hcp Al [P63/mmc], (10-10) surface, 19.7 Å film / GGA-PBEsol / work function φ: 4.10 eV; vs lab value: Al (fcc, Fm-3m): work function 4.08 eV
InGaAl2S6 [Cm] / GGA-PBE (remark: doubtful) / hole eff. mass (directional harmonic avg.): 1.123 m_0
B20 AuBe, (001) facet, 9.3 Å film / AM05 (remark: doubtful: it includes the strain energy of another functional's geometry) / surface energy: 1.31 J m⁻²
HfZr3CN3 [Pmmm], neutral Hf-on-Zr antisite (site 1 of 2), 32-atom cell / GGA-PBEsol / density of states N(E) averaged over approximately E_F ± 0.4 eV: 0.293 states/eV per atom
Li3Bi, slab model of the (0001) surface, about 8 Å thick, with K for the outermost Li / r²SCAN / density of states N(E) averaged over approximately E_F ± 0.2 eV: 0.199 states/eV per atom
TiSnS4 [P2/m], freestanding sheet, 2 layers / PBE+D3(BJ) (remark: doubtful) / work function φ: 6.37 eV
HfSeTe [P3m1], freestanding sheet, 3 layers / optB86b-vdW / density of states N(E) averaged over approximately E_F ± 0.2 eV: 0.195 states/eV per atom
InGaS2 [R3m] / PBE0@PBE / calculated electronic band gap: 2.27 eV
Mn3Pd2Au [Cmmm] / GGA-PBEsol / a-axis lattice constant: 4.034 Å / lattice constant b: 12.09 Å / lattice parameter c: 3.618 Å / crystallographic density D_x: 10.82 g/cc / average nearest-neighbor distance: 2.692 Å / shortest interatomic distance: 2.683 Å
CsSnI2Cl [P4/mmm] / GGA-PBEsol / Voigt–Reuss–Hill shear modulus: 9.12 GPa / Young's modulus (Voigt–Reuss–Hill average): 23.81 GPa / highest Γ-point phonon frequency of the simulation cell: 60.62 cm^-1 / Poisson's ratio from the Hill-averaged bulk and shear moduli: 0.305 / isotropic aggregate V_P: 2.764 km s⁻¹ / polycrystalline shear wave velocity: 1.463 km s⁻¹
W2S3Se [Pmn2_1], freestanding sheet, 2 layers / PBE+D3(BJ) / average nearest-neighbor distance: 2.428 Å / height difference Δz between the highest and lowest atoms: 9.498 Å / avg. interlayer spacing: 6.188 Å
HfZrS4 [C2/m], freestanding sheet, 4 layers / PBE+D3(BJ) / average nearest-neighbor distance: 2.540 Å / height difference Δz between the highest and lowest atoms: 20.15 Å / avg. interlayer spacing: 5.742 Å